Simulation summary

When Bi2MnPdO6 (space group #15) is calculated with r2SCAN+U, the bulk modulus is 128 GPa. We ran r2SCAN+U on YNiF5 (space group #15) and found that its bulk modulus is 100 GPa.